crystal & space group & case & theory & formation energy [eV/atom] & measured \\
\hline
GeTaTm & P4/nmm & - & r²SCAN & -0.70 & - \\
Ag5Pd3 & Cmmm & - & r²SCAN & -0.07 & - \\
Sr16Sc7TiW8O48 & P-1 & - & r2SCAN+U & -3.16 & - \\
LuO9Ta3 & P21/m & - & HSE & -3.12 & - \\
AgSn4Se8 & R-3m & - & r2SCAN+rVV10 & -0.41 & - \\
Nb4Se10W & Cmcm & - & r2SCAN+rVV10 & -0.92 & - \\
CrSi & P213 & non-spin-polarized & r²SCAN & -0.12 & CrSi (P213): formation enthalpy = -15 kcal/mol (298 K) \\
CaSn4Te5 & I4/mmm & - & r2SCAN+rVV10 & -0.60 & - \\
Al2FeRh & P4/mmm & - & r²SCAN & -0.66 & - \\
Li2SnSrTe4 & I-42m & - & r2SCAN+rVV10 & -1.00 & - \\
N4Nb2Zr & Cmcm & - & r²SCAN & -1.38 & - \\
SrRhSb & P21/c & - & r²SCAN & -0.88 & - \\
CdCu2S2SnTe2 & C2 & - & r2SCAN+rVV10 & -0.36 & - \\
CaGaZn2 & Amm2 & - & r²SCAN & -0.36 & - \\
Ga2O7Si2 & P21/c & - & r2SCAN0 & -2.64 & - \\
Hg4Mg7S16SnZn4 & I-4 & - & r2SCANh & -1.03 & - \\
O3PbTe & P21/m & - & r2SCAN+rVV10 & -1.22 & - \\
Ge3LiSr2 & Fmmm & - & r²SCAN & -0.65 & - \\
HfNiSn half-Heusler & - & - & r2SCAN+rVV10 & -0.70 & - \\
V2Os3Al & P4/mmm & - & r²SCAN & -0.48 & - \\
Heusler GeMn2V & - & - & GGA-PBEsol & -0.31 & - \\
LiSb3Ti5 & P63/mcm & - & r2SCAN+rVV10 & -0.50 & - \\
scheelite-type GeO4Zr & - & - & r2SCAN+rVV10 & -2.88 & - \\
CaRh2P2 & I4/mmm & - & r²SCAN & -1.06 & - \\
TiTa2Se4 & C2/m & - & r2SCAN+rVV10 & -1.04 & - \\
Hf3LiN4 & I4/mmm & - & r2SCAN+rVV10 & -1.88 & - \\
OZr2 & P-31m & non-spin-polarized & r²SCAN & -1.99 & - \\
parkerite-type Bi2Rh3S2 & - & - & r²SCAN & -0.42 & - \\
AgCF3O3Se & R-3 & - & r2SCAN+rVV10 & -1.00 & - \\
CsTi2OTe2 & P4/mmm & - & r2SCAN+rVV10 & -1.72 & - \\
Pd7W & I4/mmm & - & GGA-PBEsol & -0.10 & - \\
AgCo2La6 & Immm & - & r²SCAN & -0.08 & - \\